Computed values

formula	symmetry	system	functional	remark	result
Zn5C2Te	P-62m, no. 189	(0001) plane strained biaxially by -2%	MACE-MPA-0+D3(BJ) (machine-learned potential)	-	strain energy 4.790 meV per atom; ⟨σ∥⟩ (tension positive) -2.279 GPa
marcasite-type OsP2	-	+1.6% axial strain along [010] at fixed cross-section	PBE	-	strain energy 6.198 meV per atom; uniaxial stress (tension positive) 8.186 GPa
ordered SnS1.25Se0.75	R3m, no. 160	(0001) plane strained biaxially by -0.8%	LDA	-	strain energy 1.048 meV per atom; ⟨σ∥⟩ (tension positive) -0.847 GPa
W3MoCrN5	P3m1	+1% uniaxial strain along [0001], other dimensions held	SevenNet-l3i5 (machine-learned potential)	-	strain energy 2.136 meV per atom; uniaxial stress (tension positive) 6.653 GPa
beta′-AuZn	-	(001) plane strained biaxially by +2%	PBEsol	doubtful	strain energy -1.101 meV per atom
Zn3S2Se	Imm2, no. 44	(010) plane strained biaxially by -2%	MACE-MPA-0 (machine-learned potential)	-	strain energy 6.775 meV per atom; ⟨σ∥⟩ (tension positive) -2.570 GPa
α-CsPbBr3	-	+1% strain applied along the [110] axis	CHGNet 0.3.0 (machine-learned potential)	-	strain energy 0.078 meV per atom; uniaxial stress (tension positive) 0.053 GPa
ordered Hf0.5Zr0.5Cl4	P2, no. 3	shear strain of +0.75% between the [100] and [010] directions	SevenNet-0+D3(BJ) (machine-learned potential)	-	strain energy 0.046 meV per atom; shearing stress 0.074 GPa